Calculated properties

Tl2Nb4O11 in P21/m
functional: DFT (r2SCAN)
energy of formation: -2.6 eV/atom

MnFe2S4 in I-4, #82
functional: DFT (r2SCAN)
bulk modulus: 36 GPa

CaZn2N2 in P-3m1, #164, (01-11)-oriented surface
functional: DFT (r2SCAN)
remark: on (01−11), C next to Ca, H to Ca and N
barrier to splitting gaseous CH4 in r2SCAN: 0.80 eV
barrier to splitting adsorbed CH4 in r2SCAN: 0.93 eV
transition-state energy for splitting CH4 in r2SCAN: 0.80 eV

LaLu(CN2)3 in R3c, #161
functional: DFT (r2SCAN)
energy of formation: -0.9 eV/atom

Mn8AlSi7N16 in P-4, #81
functional: DFT (r2SCAN)
shear modulus: 98 GPa
Young's modulus: 250 GPa

La2CdSe4 in I-42d, (211) surface
functional: r2SCAN+rVV10
surface energy: 0.7 J/m2

K3Sr2Ca2Bi3F20 in Cmmm, #65
functional: DFT (r2SCAN)
bulk modulus: 72 GPa

TaRe24Al4 in I-43m, #217, (100)-oriented surface
functional: DFT (r2SCAN)
work function: 4.7 eV